Computed values

PBEsol gives ordered Cs₀.₅Rb₀.₅TlCl₃ (#216) (remark: doubtful: the cell and its end members may not have kept one structure) a ΔE_mix vs. Fm3̄m CsTlCl₃ and Fm3̄m RbTlCl₃ of 0.072 meV/atom.